Calculations on a neutral Au vacancy (10-fold site) in Au6Cu in P4/mmm (28-atom cell) with PBEsol yield a N(E) within ~0.4 eV of EF of 0.295 states/eV per atom. Calculations on the (11-20) surface of Ti3InS6 in R-3 (8.7 Å film) with r2SCAN+D3(BJ)-ATM yield an E_surf of 0.55 J m-2. Calculations on NiAs-type MgTe in P6₃/mmc with r2SCAN yield a lattice constant a of 4.210 Å and a lattice parameter c of 6.863 Å. With HSE06, we obtain for Sb substituting for Se (site 2 of 2) in Mg2SeTe in Cm (1 in 12) a theoretical widest DOS gap near the Fermi level EF of 1.448 eV, a theoretical electronic gap between occupied and empty levels of 1.074 eV, a total spin magnetic moment of the cell of 1 μ_B and a maximum site-projected spin moment of 0.368 μ_B. With r2SCAN, we obtain for a neutral W monovacancy (site 2 of 2) in Nb1 O8 Ti1 W2 in Pmmm (36-atom host supercell) a N(E) within ~0.4 eV of EF of 0.420 states/eV per atom. With r2SCAN+rVV10, we obtain for Pd on the Ni site in La1 Ni1 P1 in P6₃/mmc (1 in every 12 substituted) a N(E) within ~0.4 eV of EF of 0.496 states/eV per atom. Calculations on Hf2TaNbO8 in Cmm2 with PBEsol yield a wavenumber of the lowest-lying optical phonon at the Brillouin zone centre (negative if imaginary) of -94.89 cm-1. Calculations on Ge substituting for Sn in Pd5SnP in P4/mmm (1 in 4) with PBEsol yield a substitution energy E_sub of 0.62 eV.